Task: estimate the r2SCAN+rVV10 result for Ag18Bi5WSe18 (P3).
Answer: bulk modulus B0 38 GPa

Q: What does r2SCAN meta-GGA give for Ta7Nb8C16Bi (P-1)?
A: The bulk modulus B0 is 296 GPa.

Task: estimate the r2SCAN meta-GGA result for Mn2NbS6 (C2/m, No. 12).
Answer: bulk modulus B0 27 GPa

Task: estimate the r2SCAN meta-GGA result for Rh4Si5 (P21/m, No. 11).
Answer: bulk modulus B0 197 GPa

Q: What does r2SCAN meta-GGA give for Li3FeN2 (Ibam)?
A: The bulk modulus B0 is 94 GPa.

Task: estimate the r2SCAN meta-GGA result for RuIr2Si2 (P-3m1, No. 164).
Answer: bulk modulus B0 252 GPa

Task: estimate the r2SCAN+rVV10 result for CsLa2I7 (Cmmm, No. 65).
Answer: bulk modulus B0 20 GPa

Task: estimate the r2SCAN meta-GGA result for ZrAgZn (P4/nmm, No. 129).
Answer: bulk modulus B0 103 GPa

Task: estimate the r2SCAN meta-GGA result for Zr5BN4 (C2/m, No. 12).
Answer: bulk modulus B0 239 GPa

Task: estimate the r2SCAN meta-GGA result for L21 Fe2NbGa.
Answer: bulk modulus B0 153 GPa

Q: What does r2SCAN meta-GGA give for Sm2PdO4 (I4/mmm)?
A: The bulk modulus B0 is 155 GPa.

Task: estimate the r2SCAN meta-GGA result for YAlC (P4/nmm, No. 129).
Answer: bulk modulus B0 106 GPa

Q: What does r2SCAN meta-GGA give for CaCu6O8 (Fm-3m, No. 225)?
A: The bulk modulus B0 is 141 GPa.

Task: estimate the r2SCAN meta-GGA result for HfTi5C5 (C2/m, No. 12).
Answer: bulk modulus B0 220 GPa

Q: What does r2SCAN+rVV10 give for Sb(BF4)F4 (P21/c, No. 14)?
A: The bulk modulus B0 is 12 GPa.

Q: What does r2SCAN meta-GGA give for Ba2MnRuO6 (C2/m, No. 12)?
A: The bulk modulus B0 is 119 GPa.

Q: What does r2SCAN meta-GGA give for ZrTi2Ga5 (I4/mmm, No. 139)?
A: The bulk modulus B0 is 117 GPa.

Task: estimate the r2SCAN+U result for pyrochlore Y2Mn2O7.
Answer: bulk modulus B0 205 GPa

Task: estimate the r2SCAN meta-GGA result for Hf2In5 (P4/mbm).
Answer: bulk modulus B0 82 GPa

Task: estimate the r2SCAN+rVV10 result for Sc4Te5 (I4/m).
Answer: bulk modulus B0 55 GPa

Q: What does r2SCAN meta-GGA give for HfTi2N (Cmmm, No. 65)?
A: The bulk modulus B0 is 157 GPa.

Q: What does r2SCAN meta-GGA give for orthorhombic zinc tantalate?
A: The bulk modulus B0 is 182 GPa.

Q: What does DFT (PBEsol) give for NdMg5Ni (Cmcm)?
A: The bulk modulus B0 is 49 GPa.

Q: What does r2SCAN+rVV10 give for Pd8TcSe15 (P1, No. 1)?
A: The bulk modulus B0 is 47 GPa.